DFT (r2SCAN) run on AuCu3-type ScIn3 [Pm-3m] finished: Hill-averaged Poisson ratio = 0.326, longitudinal wave velocity of the polycrystalline aggregate = 3.712 km/s, aggregate shear-wave velocity VS = 1.885 km/s, Debye temperature ΘD from the average sound velocity = 222.0 K